Calculations on O2 on the unhydroxylated, clean rutile SnO2(110) slab (not dissociated, surface concentration 0.78E14 cm-2) with r2SCAN+rVV10 (remark: not checked against measurements; depends on the slab's thickness) yield an adsorption energy E_ads (negative = exothermic) of -0.34 eV.
Calculations on the gas-phase dissociative ionization e⁻ + C6F5 → C6F4⁺ (SMILES Fc1c#cc(F)c(F)c1F) + F + 2 e⁻ (parent molecule: pentafluorophenyl radical) with B2GP-PLYP-D3(BJ)//ωB97X-D3(BJ) (remark: not checked against measurements) yield a thermochemical onset at 0 K of 13.54 eV.
With ωB97M-V without VV10//ωB97X-D3(BJ), we obtain for gaseous V(OiPr) (name: isopropoxovanadium) (remark: not checked against measurements) a static electronic polarizability (αxx + αyy + αzz)/3 of 18.1 Å3.
Calculations on gaseous TeOBr2 (name: dibromooxotellurium) with ωB97M-V without VV10//ωB97X-D3(BJ) yield a molecular dipole moment of 3.21 D.